[RPBE] ruthenium replacing aluminum at a Σ9 (221)/[11̄0] symmetrical tilt grain boundary in NiAl with the CsCl structure, solute coverage of 1.35 nm⁻² (remark: not checked against measurements; a lower structure may exist): lowest segregation energy relative to the same kind of site in bulk NiAl (negative if bound) = -0.82 eV